Computed values

Formula	System	Method	Remark	Result
perovskite BaTiO3 with 1 Sc for Ti and 1 Nb for Ti in 8 formula units	lowest arrangement found, stress-free, space group Cm, pseudocubic axes a ≤ b ≤ c	GGA-PBEsol	not checked against measurements; includes local shifts around the defects	average a-axis polar displacement of titanium atoms 0.076 Å; mean Ti polar displacement ⟨u_b⟩ 0.076 Å; average polar displacement of Ti along c 0.142 Å
Sr4Ti3O10 in the Ruddlesden-Popper structure with 2 substitutional Ba on the Sr sublattice per 2-formula-unit cell	lowest arrangement found, stress-free, space group Cm, the ideal Ruddlesden-Popper cell's axes a ≤ b	GGA-PBEsol	not checked against measurements; functionals disagree on whether it's polar; includes local shifts around the defects	average a-axis polar displacement of titanium atoms 0.021 Å; mean Ti polar displacement ⟨u_b⟩ 0.021 Å; average polar displacement of Ti along c 0.004 Å
BaTiO3 (perovskite, 8 f.u. cell, 6 Pb in place of Ba)	single quasirandom supercell, fully relaxed at zero pressure, P4mm phase, pseudocubic lattice parameters a ≤ b ≤ c	GGA-PBEsol	not checked against measurements; includes local shifts around the defects	average a-axis polar displacement of titanium atoms 0.000 Å; mean Ti polar displacement ⟨u_b⟩ 0.000 Å; average polar displacement of Ti along c 0.290 Å
anatase-phase TiO2 with 1 Ti replaced by W and 2 O replaced by N in a cell of 16 formula units	minimum-energy configuration among those sampled, fully optimized, Pm symmetry, axes as in undistorted anatase, ordered a ≤ b	GGA-PBEsol	not checked against measurements; includes local shifts around the defects	average a-axis polar displacement of titanium atoms 0.000 Å; mean Ti polar displacement ⟨u_b⟩ 0.000 Å; average polar displacement of Ti along c 0.002 Å; polarization estimated from nominal ionic charges 4.2 μC/cm²
periodic stack of TiO2 and SnO2 (101) layers sharing one rutile lattice	alternating 1 and 3 cation planes, zero stress, space group Pc, ideal rutile axes	LDA	not checked against measurements; undoped rutile TiO2 comes out much too soft	average a-axis polar displacement of titanium atoms 0.118 Å; mean Ti polar displacement ⟨u_b⟩ 0.000 Å; average polar displacement of Ti along c 0.055 Å; polarization estimated from nominal ionic charges 6.2 μC/cm²
(In, Ta) co-doped rutile TiO2 with 1 In and 1 Ta on Ti sites in 16 formula units	energetically most favorable arrangement found, stress-free monoclinic cell (Cm), referred to ideal rutile axes with a ≤ b	r2SCAN+rVV10	not checked against measurements; the rutile cell can't hold a distortion that may lower it; functionals disagree on how polar it is; undoped rutile TiO2 comes out much too soft; includes local shifts around the defects	average a-axis polar displacement of titanium atoms 0.008 Å; mean Ti polar displacement ⟨u_b⟩ 0.008 Å; average polar displacement of Ti along c 0.022 Å
perovskite-type SrTiO3 in which neodymium replaces 6 of the strontium atoms and aluminum replaces 6 of the titanium atoms in 8 formula units	one quasi-random cell, stress-free, space group Amm2, pseudocubic axes a ≤ b ≤ c	GGA-PBEsol	not checked against measurements; omits the quantum motion that keeps real SrTiO3 non-polar; includes local shifts around the defects	average a-axis polar displacement of titanium atoms 0.000 Å; mean Ti polar displacement ⟨u_b⟩ 0.016 Å; average polar displacement of Ti along c 0.016 Å; polarization estimated from nominal ionic charges 0.9 μC/cm²
anatase-phase TiO2 in which carbon replaces 1 of the titanium atoms in 16 formula units	stress-free, space group P1, the ideal anatase cell's axes a ≤ b	LDA	not checked against measurements; includes local shifts around the defects	average a-axis polar displacement of titanium atoms 0.008 Å; mean Ti polar displacement ⟨u_b⟩ 0.010 Å; average polar displacement of Ti along c 0.014 Å
K-doped perovskite BaTiO3 with 1 V_O (2 K_Ba per 8 f.u.)	most stable configuration found, fully relaxed, monoclinic Cm, pseudocubic a ≤ b ≤ c	GGA-PBEsol	not checked against measurements; includes local shifts around the defects	average a-axis polar displacement of titanium atoms 0.093 Å; mean Ti polar displacement ⟨u_b⟩ 0.093 Å; average polar displacement of Ti along c 0.111 Å
rutile TiO2 with 4 V for Ti and 1 Ti vacancy in 12 formula units	lowest arrangement found, stress-free, space group P1, the ideal rutile cell's axes a ≤ b	LDA	not checked against measurements; undoped rutile TiO2 comes out much too soft; includes local shifts around the defects	average a-axis polar displacement of titanium atoms 0.009 Å; mean Ti polar displacement ⟨u_b⟩ 0.057 Å; average polar displacement of Ti along c 0.032 Å
anatase-phase TiO2 with 1 Ti replaced by In and 1 O replaced by F in a cell of 16 formula units	energetically preferred among the configurations studied, free of stress, space group No. 25 (Pmm2), a ≤ b (ideal anatase host axes)	GGA-PBEsol	not checked against measurements; includes local shifts around the defects	average a-axis polar displacement of titanium atoms 0.000 Å; mean Ti polar displacement ⟨u_b⟩ 0.000 Å; average polar displacement of Ti along c 0.019 Å
CaTiO3 (perovskite, 8 f.u. cell, 1 Cd in place of Ca)	σ = 0, Pm, pseudocubic axes sorted a ≤ b ≤ c	LDA	not checked against measurements; the perovskite cell's tilts and polarity may come from its cation order; includes local shifts around the defects	average a-axis polar displacement of titanium atoms 0.000 Å; mean Ti polar displacement ⟨u_b⟩ 0.023 Å; average polar displacement of Ti along c 0.040 Å